Simulation summary

Formula & Space group & System & Functional & Remark & V/N [Å3/atom] \\
\hline
trigonal Ga$_{2}$In$_{2}$PSb$_{3}$ & P3m1, no. 156 & at 2 gigapascals & DFT (LDA) & - & 27.9 \\
trigonal Al$_{5}$GaP$_{5}$Sb & P3m1, no. 156 & - & PET-OMat-S (machine-learned potential) & - & 22.2 \\
tetragonal Mo$_{2}$V$_{5}$Ti & I4/mmm, no. 139 & - & r2SCAN+rVV10 & - & 14.1 \\
orthorhombic SbVO$_{4}$ & Cmc2$_{1}$, no. 36 & - & DFT-PBEsol & - & 12.4 \\
Ag2ZnSi2 & C2/m & - & DFT-HSE06 & - & 18.1 \\
rhombohedral Ni$_{2}$Co$_{2}$IrSi$_{10}$ & R3m, no. 160 & - & GFN1-xTB (tight binding) & doubtful: it relaxed to a cell whose proportions differ from the given one's by over 8% & 15.3 \\
hexagonal Ag$_{2}$B & P6$_{3}$/mmc, no. 194 & - & DFT-PBEsol & - & 13.7 \\
tetragonal MoTa$_{3}$C$_{4}$ & I4/mmm, no. 139 & - & PET-MAD-S 1.6 (machine-learned potential) & - & 10.9 \\